Computed values

The (112) facet of tetragonal Cs2AlTi2BO8 (I-42d) was studied in r2SCAN, where its surface energy equals 0.70 J/m2. Within HSE06, tetragonal KSr2Hg2V3O12 (I41/acd) is found to have a calculated minimum direct band gap of 3.55 eV.